Computed values

* GaAlP2 [P3m1], (11-20) surface, 7.7 Å film: PBEsol IP 5.7 eV
* antifluorite lithia, (111) slab, 13.4 Å thin film: vdW-DF-cx IP 3.8 eV
* GeSi2N4 [P21/m], (010) surface, 5.9 Å film: HSE06@PBE IP 7.1 eV
* Bi1 Cd1 Cl1 S2 [Pnma], (001) slab, 6.3 Å thin film: PBEsol IP 5.4 eV
* C1 Ga2 S1 [R3m], (11-20) slab, 7.0 Å thin film: PBE IP 5.2 eV
* ordered Mg0.5Cd0.5Te [P3m1], (11-20) slab, 4.6 Å thin film: PBEsol IP 5.8 eV
* Ga1 Hg1 O4 Sc1 [R3m], (11-20) slab, 6.7 Å thin film: PBEsol IP 6.3 eV
* Al3 As3 Bi2 Ga3 Sb1 [Cm], (010) slab, 12.8 Å thin film: LAK IP 4.6 eV
* TiPdSi [F-43m], (110) surface, 4.1 Å film: HSE03 (remark: doubtful: the step to a band edge, which was taken from another method's bands, may not hold here) IP 4.3 eV
* cesium hexachlorotungstate(IV) (Cs2WCl6), (110) slab, ~7 Å thick, outermost Cl replaced by F: HSE06 IP 4.1 eV
* HfZrS4 [C2/m], sheet, 3 layers: PBE+D3(BJ) IP 6.3 eV
* Br6 Cd1 Ge1 [R3], freestanding sheet, thickness of 3 layers: LDA (remark: doubtful) IP 6.8 eV